First-principles data

formula	space group	system	theory	remark	result	measured
tetragonal Zr2TiSb	P4/mmm	-	r²SCAN	-	formation energy -0.44 eV/atom	-
RbKLi2Se2	P4mm	-3% biaxial strain in the (110) plane	MS1	-	volume 24.7 Å³/atom	-
monoclinic K2ThSnSe2S2	P2/m	-	PET-MAD-S 1.6+D3(BJ) (machine-learned potential)	-	shear modulus (Hill average) 23.66 GPa; Young's modulus (Hill average) 58.07 GPa; highest zone-centre vibration of the computed cell 269.9 cm⁻¹; energy of mixing from K2ThSnSe4 and K2ThSnS4 in the P2/m structure 19.15 meV/atom; Poisson's ratio (Hill average) 0.227; longitudinal speed of sound in a polycrystal 3.805 km/s	-
Cu2Ag2Zn	I4/mmm	on the lattice of Pd2Ag2Zn	PBEsol	-	lowest optical phonon at the zone centre (negative if imaginary) 73.91 cm⁻¹	-
rhombohedral Cd3Zn4S7	R3m	-	PBEsol	without LO-TO splitting	highest zone-center phonon frequency 339 cm-1	-
L12 Cu3Al	-	-	LDA (VWN)	doubtful: it includes the strain energy of another functional's geometry	energy relative to the Fm-3m structure -14.02 meV/atom	-
trigonal GaAlN2	P3m1	+2.4% biaxial strain in the (10-10) plane	HSE06+BSE	-	refractive index at 589 nm with excitons 2.355	-
rhombohedral SrGaB2O6	R-3	+1% biaxial strain in the (0001) plane, other dimensions held	MVS	-	density of states within about 0.2 eV of the Fermi level 0.749 states/eV per atom	-
orthorhombic In4P2NSb	Pmm2	-	LDA	doubtful: it includes the strain energy of another functional's geometry	formation energy -0.06 eV/atom	-
orthorhombic Cd2HgZnSe3S	Pmm2	-2.4% biaxial strain in the (001) plane	r²SCAN	-	lowest optical phonon at the zone centre (negative if imaginary) 16.70 cm⁻¹	-
alpha-AgGaO2	-	-1% uniaxial strain along [0001]	B3LYP	-	calculated band gap 2.49 eV	unstrained AgGaO2 (α, delafossite, R-3m): band gap = 2.38 eV
orthorhombic BaCdF4	Cmcm	on the lattice of BaMgF4	r²SCAN	without LO-TO splitting	highest zone-center phonon frequency 529 cm-1	-
rhombohedral ScHBrI	R3m	-	vdW-DF2	-	volume 23.7 Å³/atom	-
cubic NiAuIn	F-43m	-	HSE06	-	bulk modulus 107 GPa	-
LiScAuAl	F-43m	-	r²SCAN	-	formation energy -0.71 eV/atom	-
trigonal MgHg2Zn3Te6	P3m1	-3.6% uniaxial strain along [0001]	r²SCAN	-	calculated smallest direct gap 0.833 eV	-